DFT results

DFT-r2SCAN gives Ca diffusing by the vacancy mechanism in CNTi<sub>2</sub> (space group I4<sub>1</sub>/amd, no. 141) (ordered alloy, substitutional on the Ti site, paired with a Ti vacancy) (remark: not checked against measurements; activation energies built on it missed their lab check) a 3D migration barrier of 4.40 eV and an E<sub>saddle</sub>,max (solute hops) − E<sub>min</sub> (solute–vacancy pair) of 3.59 eV.
PBEsol on r²SCAN geometries gives Nb diffusing by the vacancy mechanism in RuSi (space group Pm-3m, no. 221) (substitutional on the Ru site, paired with V_Ru) (remark: not checked against measurements; an upper bound; activation energies built on it missed their lab check) a 3D migration barrier of 3.34 eV and an E<sub>saddle</sub>,max (solute hops) − E<sub>min</sub> (solute–vacancy pair) of 2.32 eV.
optB86b-vdW on r²SCAN geometries gives Os diffusing by the vacancy mechanism in CNb (space group Fm-3m, no. 225) (substitutional on the C site, paired with V_C) (remark: not checked against measurements; activation energies built on it missed their lab check) a 3D migration barrier of 2.33 eV and an E<sub>saddle</sub>,max (solute hops) − E<sub>min</sub> (solute–vacancy pair) of 1.15 eV.
optB86b-vdW on r²SCAN geometries gives Rh diffusing by the vacancy mechanism in AlRu (space group Pm-3m, no. 221) (substitutional on the Al site, paired with V_Al) (remark: not checked against measurements; a lower, disordered structure isn't counted; an upper bound; activation energies built on it missed their lab check) a 3D migration barrier of 3.65 eV and an E<sub>saddle</sub>,max (solute hops) − E<sub>min</sub> (solute–vacancy pair) of 1.64 eV.
DFT-r2SCAN gives Rh migration by the vacancy mechanism in Ag (space group Fm-3m) (on Ag's site, paired with a vacancy of Ag) (remark: not checked against measurements) a 3D migration barrier of 1.27 eV, an E<sub>saddle</sub>,max (solute hops) − E<sub>min</sub> (solute–vacancy pair) of 1.27 eV and a vacancy–solute binding energy, positive for attraction of 0.02 eV.
RPBE on r²SCAN geometries predicts that In migration by the interstitial mechanism in Nb4N3 (space group I4/mmm) (remark: not checked against measurements) has an E<sub>m</sub> in the (001) plane of 2.65 eV, an upper limit on the migration energy for diffusion in all three dimensions of 3.49 eV and a transition-state solution energy of In, highest saddle, vs. elemental bulk In of 10.21 eV.
DFT-r2SCAN predicts that Mo interstitial migration in IrSi (space group Pnma, no. 62) (lattice parameters b < a < c) (remark: not checked against measurements) has a migration energy along [010] of 1.50 eV, a 3D migration barrier of 1.68 eV and a transition-state solution energy of Mo, highest saddle, vs. elemental bulk Mo of 4.68 eV.
DFT-PBEsol predicts that La(ads) on the ThSi<sub>2</sub>-type LaSi<sub>2</sub>(101) surface (Si termination) (lowest-energy surface reconstruction found within the (1×1) cell) (remark: the same calculation in r2SCAN missed its lab check on pure metals' adatoms; its lowest form is La on Si's site plus Si adatom; a lower path may exist; this form of the face wouldn't be stable in equilibrium) has a migration barrier along [010] of 0.93 eV, a Q<sub>∥</sub> (E<sub>f</sub> + E<sub>m</sub>) for diffusion parallel to [010], stoichiometric crystal at 300 °C of 2.48 eV, an energy of the saddle point for diffusion in the [010] direction with respect to the unreconstructed defect of 0.61 eV, a migration energy perpendicular to [010] of 1.05 eV, a ΔE<sub>f</sub> + ΔE<sub>m</sub> for diffusive transport perpendicular to [010], stoichiometric crystal at 300 °C of 2.61 eV and a saddle-point energy for migration across [010] relative to the path's lowest metastable state of 0.73 eV.
optB86b-vdW on r²SCAN geometries predicts that Cd migration by the interstitial mechanism in ZrN (space group Fm-3m) (remark: not checked against measurements) has a 3D migration barrier of 2.13 eV, a transition-state solution energy of Cd, highest saddle, vs. elemental bulk Cd of 13.55 eV, an energy of the true interstitial relative to the lowest-energy configuration, in which it occupies a host site of 1.36 eV and an activation energy for migration as a true interstitial, with no stop on a host atom's site of 0.77 eV.
DFT-r2SCAN predicts that Ru interstitial migration in cubic AsB (path: the lowest for long-range travel, charge 0) (remark: not checked against measurements) has a diffusion barrier of 2.07 eV, a volume of migration, defined as +∂E<sub>m</sub>/∂p of 6.0 Å3, a biaxial strain sensitivity of the activation energy for migration, (001) plane, tension positive, signed minimum over orientations of -116 meV/%, a highest slope of migration energy vs. tensile biaxial strain in the (001) plane among hop orientations of -17 meV/%, a min. dE_m/dε over orientations (uniaxial stress ∥ [110], tensile ε > 0) of -110 meV/% and an upper limit over orientations of the slope of hopping barrier versus tensile strain, uniaxial loading along [110] of 13 meV/%.
optB86b-vdW on r²SCAN geometries predicts that Bi diffusing by the vacancy mechanism in B<sub>2</sub>Hf (space group P6/mmm, no. 191) (substitutional on the Hf site, paired with V_Hf) (remark: not checked against measurements; an upper bound; activation energies built on it missed their lab check) has an E<sub>m</sub> in the (001) plane of 5.81 eV, an upper limit on the migration energy for diffusion in all three dimensions of 8.82 eV and an E<sub>saddle</sub>,max (solute hops) − E<sub>min</sub> (solute–vacancy pair) of 1.26 eV.
PBEsol on r²SCAN geometries gives Ge migration by the vacancy mechanism in W (space group Pm-3n) (on W's site, paired with a vacancy of W) (remark: not checked against measurements) a 3D migration barrier of 2.75 eV, an E<sub>saddle</sub>,max (solute hops) − E<sub>min</sub> (solute–vacancy pair) of 1.49 eV and a vacancy–solute binding energy, positive for attraction of 0.42 eV.
DFT-r2SCAN predicts that Fe migration by the interstitial mechanism in TiSi2 (space group Cmcm) (axes a < c < b) (remark: not checked against measurements; a structure wasn't relaxed in its final electronic state) has a migration energy along [100] of 4.04 eV, an in-plane (010) migration barrier, upper bound of 4.09 eV, an upper limit on the migration energy for diffusion in all three dimensions of 4.12 eV and a transition-state solution energy of Fe, highest saddle, vs. elemental bulk Fe of 4.43 eV.
DFT-r2SCAN predicts that Be interstitial migration in CTa<sub>2</sub> (space group P-3m1, no. 164) (remark: not checked against measurements) has an E<sub>m</sub> in the (001) plane of 3.30 eV, an upper limit on the migration energy for diffusion in all three dimensions of 4.39 eV and a transition-state solution energy of Be, highest saddle, vs. elemental bulk Be of 5.22 eV.
DFT-r2SCAN gives Si_ad on Si-terminated C11b MoSi<sub>2</sub>(112) (lowest-energy surface reconstruction found within the (1×1) cell) (remark: this method missed its lab check on pure metals' adatoms; may depend on the cell's size; this form of the face wouldn't be stable in equilibrium) a migration energy perpendicular to [11-1] of 0.74 eV.
PBEsol on r²SCAN geometries gives Co migration by the interstitial mechanism in TiSi (space group Pnma) (axes b < c < a) (remark: not checked against measurements) a migration energy along [010] of 1.82 eV, a 3D migration barrier of 2.13 eV and a transition-state solution energy of Co, highest saddle, vs. elemental bulk Co of 3.23 eV.
DFT-r2SCAN gives La diffusing by the vacancy mechanism in Ni<sub>2</sub>Si (space group Pnma, no. 62) (replacing nickel, paired with a nickel vacancy, b the shortest and c the longest axis) (remark: not checked against measurements; the whole cell distorts, so it may depend on the cell's size; activation energies built on it missed their lab check) a migration energy along [010] of 2.40 eV, an upper limit on the migration energy for diffusion in all three dimensions of 2.67 eV and an E<sub>saddle</sub>,max (solute hops) − E<sub>min</sub> (solute–vacancy pair) of 2.40 eV.
DFT-r2SCAN predicts that Sc migration by the vacancy mechanism in Mo2C (space group Pbcn) (on Mo's site, paired with a vacancy of Mo, axes a < c < b) (remark: not checked against measurements; activation energies built on it missed their lab check) has a migration energy along [100] of 2.70 eV, an in-plane (010) migration barrier, upper bound of 2.72 eV, an upper limit on the migration energy for diffusion in all three dimensions of 2.78 eV and an E<sub>saddle</sub>,max (solute hops) − E<sub>min</sub> (solute–vacancy pair) of 2.41 eV.
RPBE on r²SCAN geometries gives Ti diffusing by the vacancy mechanism in NNb (space group P-6m2, no. 187) (substitutional on the Nb site, paired with V_Nb) (remark: not checked against measurements; activation energies built on it missed their lab check) an E<sub>m</sub> in the (001) plane of 2.79 eV, an upper limit on the migration energy for diffusion in all three dimensions of 3.22 eV and an E<sub>saddle</sub>,max (solute hops) − E<sub>min</sub> (solute–vacancy pair) of 2.22 eV.
DFT-PBEsol predicts that diffusion of the interstitial H along the (101)[010] symmetric tilt grain boundary in θ-CuAl2 (remark: not checked against measurements; a lower structure of the clean boundary exists) has a migration barrier along [010] of 0.56 eV, a migration barrier along [-101] of 0.56 eV, a lowest-direction migration energy relative to bulk of 0.56 eV and a migration barrier in the easiest direction minus the bulk's, plus the segregation energy of 0.48 eV.
DFT-r2SCAN predicts that diffusion of the pair of substitutional S and a vacancy on Sc sites along the Σ5 (310)[001] symmetric tilt grain boundary in L12 Al3Sc (remark: not checked against measurements; a path might leave an antisite behind; a lower path may exist) has a migration barrier along [1-30] of 3.72 eV.
DFT-HSE06 predicts that He migration by the interstitial mechanism in CuAu-I ordered InGaAs2 (space group P-4m2) (an ordered alloy, path: the lowest for long-range travel within one plane, charge 0) (remark: not checked against measurements) has a diffusion barrier of 0.47 eV.
optB86b-vdW on r²SCAN geometries predicts that Mo diffusing by the vacancy mechanism in AlIr (space group Pm-3m, no. 221) (substitutional on the Ir site, paired with V_Ir) (remark: not checked against measurements; a structure wasn't relaxed in its final electronic state; an upper bound; activation energies built on it missed their lab check) has a 3D migration barrier of 4.57 eV and an E<sub>saddle</sub>,max (solute hops) − E<sub>min</sub> (solute–vacancy pair) of 4.55 eV.
DFT-r2SCAN predicts that Al migration by the interstitial mechanism in Pd2Si (space group P-62m) (remark: not checked against measurements; a lower path may be missing) has a migration energy along [001] of 3.35 eV, an upper limit on the migration energy for diffusion in all three dimensions of 3.59 eV and a transition-state solution energy of Al, highest saddle, vs. elemental bulk Al of 2.65 eV.